{"formula": "tetragonal GePt₃", "sg": "I4/mcm, no. 140", "case": "r²SCAN geometry", "xc": "r²SCAN + spin-orbit coupling", "remark": "the lattice has imaginary phonons at 295 K in one or more functionals", "product ρλ of resistivity and mean free path (constant mean free path, along a) [×10⁻¹⁶ Ω m²]": 87.3, "product ρλ of resistivity and mean free path (constant mean free path, along c) [×10⁻¹⁶ Ω m²]": 71.7, "product ρλ of resistivity and mean free path (constant mean free path, from the conductivity's mean over directions) [×10⁻¹⁶ Ω m²]": 81.4}
{"formula": "antiperovskite CInTi₃", "sg": "Pm3̄m, no. 221", "case": "r²SCAN geometry", "xc": "LAK", "product ρλ of resistivity and mean free path (constant mean free path) [×10⁻¹⁶ Ω m²]": 16.7}
{"formula": "SrNiIn4", "sg": "Cmcm", "case": "r2SCAN structure, axes a < c < b", "xc": "HSE06", "product ρλ of resistivity and mean free path (constant mean free path, along a) [×10⁻¹⁶ Ω m²]": 12.0, "product ρλ of resistivity and mean free path (constant mean free path, along b) [×10⁻¹⁶ Ω m²]": 23.3, "product ρλ of resistivity and mean free path (constant mean free path, along c) [×10⁻¹⁶ Ω m²]": 17.7, "product ρλ of resistivity and mean free path (constant mean free path, from the conductivity's mean over directions) [×10⁻¹⁶ Ω m²]": 16.4}
{"formula": "hexagonal Cu₂LiSn", "sg": "P6₃/mmc, no. 194", "case": "r²SCAN geometry", "xc": "r2SCAN", "product ρλ of resistivity and mean free path (constant mean free path, along a) [×10⁻¹⁶ Ω m²]": 14.0, "product ρλ of resistivity and mean free path (constant mean free path, along c) [×10⁻¹⁶ Ω m²]": 12.3, "product ρλ of resistivity and mean free path (constant mean free path, from the conductivity's mean over directions) [×10⁻¹⁶ Ω m²]": 13.4}